{"formula": "MnPdGe", "sg": "P-62m", "case": "(10-10) face, 4.1 Å film", "xc": "DFT-PBEsol", "mean NN distance [angstrom]": 2.542, "distance between the top and bottom atomic planes of the slab [angstrom]": 2.332, "shortest nearest-neighbor distance [angstrom]": 2.473}
{"formula": "Fe2Ni", "sg": "P-3m1", "case": "(10-10) surface, 16.8 Å film", "xc": "DFT (LDA)", "mean NN distance [angstrom]": 2.329, "distance between the top and bottom atomic planes of the slab [angstrom]": 15.54, "shortest nearest-neighbor distance [angstrom]": 2.249}
{"formula": "HfSSe", "sg": "P3m1", "case": "ultrathin sheet, 2 layers", "xc": "PBE+D3(BJ)", "mean NN distance [angstrom]": 2.586, "out-of-plane distance between the outermost atoms [angstrom]": 9.005, "mean layer spacing [angstrom]": 5.960}
{"formula": "Li3Ga2AlO6", "sg": "C2/m", "case": "(010) face, 8.6 Å film", "xc": "DFT-PBEsol", "mean NN distance [angstrom]": 1.934, "distance between the top and bottom atomic planes of the slab [angstrom]": 7.126, "shortest nearest-neighbor distance [angstrom]": 1.836}